First-principles data

According to r2SCAN, tetragonal NbVMo4 [P4/mmm] has a Bader partial charge averaged over Nb sites of 0.59 e, a Bader partial charge averaged over V sites of 0.69 e and a Bader partial charge averaged over Mo sites of -0.32 e.
According to r2SCAN, SrMgBe2F8 [C2/m] has an electron effective mass m* of 0.62 m0.